r2SCAN+U gives zincochromite (ZnCr2O4) a theoretical density of 5.36 g/cm^3 and an energy above the lowest-energy combination of other phases of -66 meV per atom. Measurements on it find a density of 5.3 g/cm³ (spinel).